[optB88-vdW] AgCd2GaS4 (space group Pm) (remark: doubtful: it includes the strain energy of another functional's geometry): energy of formation = -0.6 eV/atom
[optPBE-vdW] Hf2CBi (space group P63/mmc): energy of formation = -0.6 eV/atom
[DFT-PBEsol] TaFeP (space group Pnma): energy of formation = -1.0 eV/atom
[DFT (LDA)] Ta2W6NbMo (space group Amm2) (remark: doubtful: it includes the strain energy of another functional's geometry): energy of formation = -0.1 eV/atom
[DFT (LDA)] AuCd-type MoIr: energy of formation = -0.4 eV/atom
[DFT-PBEsol] LuLi6Se8 (space group Fm-3m): energy of formation = -0.6 eV/atom
[DFT-PBEsol] SrCuTeF (space group P4/nmm): energy of formation = -1.9 eV/atom
[DFT-r2SCAN] IrPd3Ge2Si2 (space group P4mm) (remark: doubtful: it includes the strain energy of another functional's geometry): energy of formation = -0.4 eV/atom
[DFT-PBEsol] In6AlN5Sb2 (space group R3m): energy of formation = 0.0 eV/atom
[rev-vdW-DF2] ordered GaTe0.5S0.5 (space group P-6m2), ordered P3m1 structure with 0% unlike-atom pairs: energy of formation = -0.5 eV/atom
[optB86b-vdW] Ta2CrRu (space group P4/mmm): energy of formation = -0.3 eV/atom
[TM] CsBiS2 (space group R3m): energy of formation = -0.9 eV/atom